First-principles data

At the r2SCAN level, the Si-Ge pair (Si_Y–Ge_Y) in cubic yttrium oxide (charge 0, C1 symmetry, local vibrational mode: the highest of 4, mainly a stretch of O-Si) (remark: its lab check passed, but had no case like this) shows an isotopic shift Δν in the harmonic approximation (³⁰Si relative to ²⁸Si at the Si atom of the defect) of -12.3 1/cm and a harmonic wavenumber shift Δν for ¹⁸O-for-¹⁶O substitution at one oxygen atom 1.65 Å from the defect's silicon of -22.3 1/cm.